DFT results

MACE-MPA-0 (machine-learned potential) gives Nb4W2CoNi [R-3m] a C44 of 60.57 GPa, a polycrystalline Poisson's ratio ν (Hill average) of 0.361, a speed of sound (longitudinal, polycrystalline) of 5.148 km/s, a transverse acoustic velocity v_T in polycrystalline form of 2.399 km/s and a Debye characteristic temperature from elastic data of 319.9 K.

PET-OMat-S (machine-learned potential) gives hexagonal Cd3Au2Y3 [P-62m] a C44 of 32.25 GPa, a polycrystalline Poisson's ratio ν (Hill average) of 0.330, a speed of sound (longitudinal, polycrystalline) of 3.374 km/s, a transverse acoustic velocity v_T in polycrystalline form of 1.700 km/s and a Debye characteristic temperature from elastic data of 195.5 K.

MACE-MPA-0 (machine-learned potential) gives rhombohedral Zr2Hf3C4N [R3m] a C44 of 194.4 GPa, a polycrystalline Poisson's ratio ν (Hill average) of 0.217, a speed of sound (longitudinal, polycrystalline) of 7.174 km/s, a transverse acoustic velocity v_T in polycrystalline form of 4.312 km/s and a Debye characteristic temperature from elastic data of 610.0 K.

MACE-MPA-0 (machine-learned potential) gives rhombohedral KN3 (potassium azide) [R-3m] a C44 of 7.19 GPa, a polycrystalline Poisson's ratio ν (Hill average) of 0.392, a speed of sound (longitudinal, polycrystalline) of 4.553 km/s, a transverse acoustic velocity v_T in polycrystalline form of 1.916 km/s and a Debye characteristic temperature from elastic data of 235.5 K.

SevenNet-0 (machine-learned potential) predicts that hexagonal InVTiC [P6_3mc] has a C44 of 53.21 GPa, a polycrystalline Poisson's ratio ν (Hill average) of 0.331, a speed of sound (longitudinal, polycrystalline) of 5.597 km/s, a transverse acoustic velocity v_T in polycrystalline form of 2.815 km/s and a Debye characteristic temperature from elastic data of 388.7 K.

PET-OMat-S (machine-learned potential) gives trigonal TiCrSiC3 [P3m1] a C44 of 34.71 GPa and a polycrystalline Poisson's ratio ν (Hill average) of 0.335.

MACE-MPA-0 (machine-learned potential) gives trigonal PdRbCsC2 [P3m1] a C44 of 2.78 GPa and a polycrystalline Poisson's ratio ν (Hill average) of 0.338.

PET-OMat-S (machine-learned potential) predicts that trigonal VZrN2 [P3m1] has a C44 of 153.3 GPa, a polycrystalline Poisson's ratio ν (Hill average) of 0.282, a speed of sound (longitudinal, polycrystalline) of 7.601 km/s, a transverse acoustic velocity v_T in polycrystalline form of 4.188 km/s and a Debye characteristic temperature from elastic data of 634.4 K.

MACE-MPA-0 (machine-learned potential) predicts that tetragonal Ag5Ni4 [I4/mmm] has a C44 of 69.76 GPa, a polycrystalline Poisson's ratio ν (Hill average) of 0.326, a speed of sound (longitudinal, polycrystalline) of 4.224 km/s, a transverse acoustic velocity v_T in polycrystalline form of 2.147 km/s and a Debye characteristic temperature from elastic data of 291.1 K.

PET-OMat-S (machine-learned potential) gives tetragonal ordered Nb2W2.5Mo0.5 [P4/mmm] a C44 of 59.73 GPa, a polycrystalline Poisson's ratio ν (Hill average) of 0.359, a speed of sound (longitudinal, polycrystalline) of 4.958 km/s, a transverse acoustic velocity v_T in polycrystalline form of 2.328 km/s and a Debye characteristic temperature from elastic data of 304.1 K.

SevenNet-l3i5 (machine-learned potential) gives Mn2Zr2CGe2 [I4/mmm] a C44 of 33.75 GPa, a polycrystalline Poisson's ratio ν (Hill average) of 0.314, a speed of sound (longitudinal, polycrystalline) of 4.812 km/s, a transverse acoustic velocity v_T in polycrystalline form of 2.506 km/s and a Debye characteristic temperature from elastic data of 338.7 K.

MACE-MPA-0 (machine-learned potential) predicts that Ir8Li3ZnGe4 [I4/mmm] (on the lattice of Co8Li3ZnGe4) has a C44 of 157.4 GPa, a polycrystalline Poisson's ratio ν (Hill average) of 0.325, a speed of sound (longitudinal, polycrystalline) of 5.980 km/s, a transverse acoustic velocity v_T in polycrystalline form of 3.042 km/s and a Debye characteristic temperature from elastic data of 448.8 K.

PET-OMat-S (machine-learned potential) gives trigonal MoNbSiC3 [P3m1] a C44 of 51.49 GPa, a polycrystalline Poisson's ratio ν (Hill average) of 0.358, a speed of sound (longitudinal, polycrystalline) of 7.073 km/s, a transverse acoustic velocity v_T in polycrystalline form of 3.322 km/s and a Debye characteristic temperature from elastic data of 477.3 K.

PET-MAD-S 1.6 (machine-learned potential) gives trigonal SnMg2S2Te [P3m1] a C44 of 27.29 GPa, a polycrystalline Poisson's ratio ν (Hill average) of 0.289, a speed of sound (longitudinal, polycrystalline) of 4.524 km/s, a transverse acoustic velocity v_T in polycrystalline form of 2.464 km/s and a Debye characteristic temperature from elastic data of 289.1 K.

PET-OMat-S (machine-learned potential) gives trigonal Al5CuIrTa [P3m1] a C44 of 58.75 GPa, a polycrystalline Poisson's ratio ν (Hill average) of 0.331, a speed of sound (longitudinal, polycrystalline) of 5.101 km/s, a transverse acoustic velocity v_T in polycrystalline form of 2.562 km/s and a Debye characteristic temperature from elastic data of 340.9 K.

r²SCAN predicts that hexagonal Ir3Re [P6_3/mmc] has a C44 of 123.6 GPa, a polycrystalline Poisson's ratio ν (Hill average) of 0.305, a speed of sound (longitudinal, polycrystalline) of 5.303 km/s, a transverse acoustic velocity v_T in polycrystalline form of 2.808 km/s and a Debye characteristic temperature from elastic data of 385.4 K.

PET-OMat-S (machine-learned potential) gives InGeP [P3m1] a C44 of 29.51 GPa, a polycrystalline Poisson's ratio ν (Hill average) of 0.251, a calculated Vickers hardness (empirical relation) of 5.074 GPa, a speed of sound (longitudinal, polycrystalline) of 4.632 km/s, a transverse acoustic velocity v_T in polycrystalline form of 2.672 km/s and a Debye characteristic temperature from elastic data of 299.4 K.

MACE-MPA-0 (machine-learned potential) gives tetragonal NiMn2W [P4/mmm] a C44 of 131.3 GPa, a polycrystalline Poisson's ratio ν (Hill average) of 0.290, a speed of sound (longitudinal, polycrystalline) of 5.210 km/s, a transverse acoustic velocity v_T in polycrystalline form of 2.831 km/s and a Debye characteristic temperature from elastic data of 407.4 K.

PET-MAD-S 1.6 (machine-learned potential) gives tetragonal HgPd2MgSr [I-4m2] a C44 of 21.81 GPa, a polycrystalline Poisson's ratio ν (Hill average) of 0.371, a speed of sound (longitudinal, polycrystalline) of 3.437 km/s, a transverse acoustic velocity v_T in polycrystalline form of 1.558 km/s and a Debye characteristic temperature from elastic data of 186.4 K.

PET-OMat-S (machine-learned potential) gives hexagonal Ni3Ru7 [P-6m2] a C44 of 106.7 GPa, a polycrystalline Poisson's ratio ν (Hill average) of 0.289, a speed of sound (longitudinal, polycrystalline) of 6.156 km/s, a transverse acoustic velocity v_T in polycrystalline form of 3.353 km/s and a Debye characteristic temperature from elastic data of 473.1 K.

GGA-PBEsol gives trigonal InScSe2 [P-3m1] a C44 of 18.26 GPa, a polycrystalline Poisson's ratio ν (Hill average) of 0.295, a speed of sound (longitudinal, polycrystalline) of 3.759 km/s, a transverse acoustic velocity v_T in polycrystalline form of 2.026 km/s and a Debye characteristic temperature from elastic data of 231.5 K.

SOGGA predicts that rhombohedral InHgAsS [R3m] has a C44 of 18.98 GPa, a polycrystalline Poisson's ratio ν (Hill average) of 0.335, a speed of sound (longitudinal, polycrystalline) of 3.623 km/s, a transverse acoustic velocity v_T in polycrystalline form of 1.807 km/s and a Debye characteristic temperature from elastic data of 202.1 K.

MACE-MPA-0 (machine-learned potential) gives Hf2MoCd [P4/mmm] (on the lattice of Hf2MoIn) a C44 of 69.83 GPa, a polycrystalline Poisson's ratio ν (Hill average) of 0.298, a speed of sound (longitudinal, polycrystalline) of 4.224 km/s, a transverse acoustic velocity v_T in polycrystalline form of 2.266 km/s and a Debye characteristic temperature from elastic data of 277.7 K.

PET-OMat-S (machine-learned potential) gives tetragonal NiPtCo2 [P4/mmm] a C44 of 130.4 GPa, a polycrystalline Poisson's ratio ν (Hill average) of 0.267, a speed of sound (longitudinal, polycrystalline) of 4.996 km/s, a transverse acoustic velocity v_T in polycrystalline form of 2.819 km/s and a Debye characteristic temperature from elastic data of 405.7 K.

MACE-MPA-0 (machine-learned potential) predicts that tetragonal Ti2LaKO6 [P4/mmm] has a C44 of 94.07 GPa, a polycrystalline Poisson's ratio ν (Hill average) of 0.271, a speed of sound (longitudinal, polycrystalline) of 7.875 km/s, a transverse acoustic velocity v_T in polycrystalline form of 4.415 km/s and a Debye characteristic temperature from elastic data of 635.4 K.

PET-MAD-S 1.6+D3(BJ) (machine-learned potential) gives tetragonal InCd2NaS4 [I-42m] (keeping the AgCd2InS4 lattice) a C44 of 15.45 GPa, a polycrystalline Poisson's ratio ν (Hill average) of 0.428, a speed of sound (longitudinal, polycrystalline) of 4.194 km/s, a transverse acoustic velocity v_T in polycrystalline form of 1.491 km/s and a Debye characteristic temperature from elastic data of 173.4 K.

r²SCAN gives In4As3Sb [P-4m2] a C44 of 34.24 GPa, a polycrystalline Poisson's ratio ν (Hill average) of 0.290, a calculated Vickers hardness (empirical relation) of 3.927 GPa, a speed of sound (longitudinal, polycrystalline) of 3.980 km/s, a transverse acoustic velocity v_T in polycrystalline form of 2.165 km/s and a Debye characteristic temperature from elastic data of 231.1 K.

PET-OMat-S (machine-learned potential) predicts that tetragonal InAg2Gd2 [P4/mbm] (keeping the Gd2Ni2In lattice) has a C44 of 59.26 GPa, a polycrystalline Poisson's ratio ν (Hill average) of 0.385, a speed of sound (longitudinal, polycrystalline) of 3.891 km/s, a transverse acoustic velocity v_T in polycrystalline form of 1.681 km/s and a Debye characteristic temperature from elastic data of 206.1 K.

SevenNet-l3i5 (machine-learned potential) predicts that tetragonal Y2SrCl8 [P4/mmm] has a C44 of 8.39 GPa, a polycrystalline Poisson's ratio ν (Hill average) of 0.309, a speed of sound (longitudinal, polycrystalline) of 4.351 km/s, a transverse acoustic velocity v_T in polycrystalline form of 2.289 km/s and a Debye characteristic temperature from elastic data of 251.8 K.

PET-OMat-S (machine-learned potential) gives tetragonal Re2LaB2 [I4/mmm] a C44 of 11.56 GPa and a polycrystalline Poisson's ratio ν (Hill average) of 0.334.

r²SCAN gives CoPO [P213] a C44 of 89.11 GPa, a polycrystalline Poisson's ratio ν (Hill average) of 0.239, a speed of sound (longitudinal, polycrystalline) of 7.747 km/s, a transverse acoustic velocity v_T in polycrystalline form of 4.539 km/s and a Debye characteristic temperature from elastic data of 685.1 K.

PET-OMat-S (machine-learned potential) gives rhombohedral InCuSTe [R3m] a C44 of 14.71 GPa, a polycrystalline Poisson's ratio ν (Hill average) of 0.363, a speed of sound (longitudinal, polycrystalline) of 3.622 km/s, a transverse acoustic velocity v_T in polycrystalline form of 1.677 km/s and a Debye characteristic temperature from elastic data of 188.1 K.